Simulation summary

According to DD-r2SCAN, N_O in orthorhombic hafnium dioxide in Pca21 (oxygen site having 3 hafnium neighbours, mean distance 2.10 Å, excess of spin-up over spin-down worth 0 μB at charge +1 and 1 μB at charge 0) (remark: a lower electronic state was found; the carrier changes its orbital on the way; one vibration describes it poorly; from an extrapolated curve; such barriers missed their lab check, and real ones can be far lower) has a classical barrier for electron capture at charge state +1 (configuration-coordinate diagram) of 0.00 eV.